Simulation summary

At the PBEsol ΔSCF on r2SCAN+rVV10 geometries level, a surface Al atom (bonded to 3 O, and to F of the adsorbate; 0.2 Å above the adsorbate-free surface's top heavy atom; one of 2 alike) beside intact adsorbed hexafluoroacetylacetone (enol) on pristine (0001) facet of α-phase Al2O3 (surface concentration Γ = 0.73 nm⁻²) (remark: its lab check passed, but had no case like this; its calibration, in a metal, may not carry over; at best metastable, as a reacted form is lower; a bond of the surface opens) shows an Al 2p3/2 BE (vs. E_vac of the adsorbate-free surface, one-point calibration to experiment) of 78.87 eV.